TiSi2-type titanium digermanide by DFT-LDA (remark: doubtful: it includes the strain energy of another functional's geometry) → heat of formation -0.5 eV per atom
HfTiNbN₃ in Imm2, (010) face, film 4.4 angstroms in thickness by DFT (r2SCAN) → surface energy γ 1.5 J m⁻²
As4S3Se3, neutral Se vacancy (site 3 of 3) in a sheet, 30-atom cell by PBE+D3(BJ) (remark: doubtful) → IP 5.2 eV
SrPd₂Ge₂ in I4/mmm, arsenic-for-germanium substitution (As_Ge), x_As = 10% by optB88-vdW → near-Fermi-level density of states (DOS, window half-width ≈ 0.4 eV) 0.537 states/eV per atom
sodium iron arsenide (NaFeAs) in P4/nmm, (100) face, film 5.9 angstroms in thickness by MACE-MPA-0 (machine-learned potential) → surface energy γ 0.7 J m⁻²
zinc-blende tin carbide by DFT (PBE) → volume 16 A^3/atom
ordered AlP₀.₅As₀.₅ in Pm by DFT (r2SCAN) → volume 22 A^3/atom
NiTi₂ in Fm3̄m, platinum-for-nickel substitution (Pt_Ni), 1 of 8 replaced by PET-OMat-S (machine-learned potential) → energy of substitution -1.4 eV